a C vacancy with added H near the interface of nitrided SiO2 on the polar faces of 4H-SiC, 3.8 Å into the 4H-SiC from interface 1, the Si face, (0001), of 4H-SiC against nitrided SiO2 by HSE06 (remark: one site in one model; the passivant doesn't stay bonded at the defect; the defect moves or rebonds away from this site; this method missed its lab check) -> isotropic 29Si hyperfine splitting constant of the atom bearing the most spin density, in the -2 charge state -893.7 MHz
regular Si-Si bond with added 2 H near the interface of SiO$_2$ on Si$_{0.5}$Ge$_{0.5}$(001) strained to Si, z = 1.6 Å into Si$_{0.5}$Ge$_{0.5}$, with z = 0 at interface 1 by HSE06 (remark: one site in one model; the passivant doesn't stay bonded at the defect; the defect moves or rebonds away from this site; its rebonding leaves an atom further out short of a bond; its depth differs with its charge; this method missed its lab check) -> isotropic 29Si hyperfine splitting constant of the atom bearing the most spin density, in the +1 charge state -232.1 MHz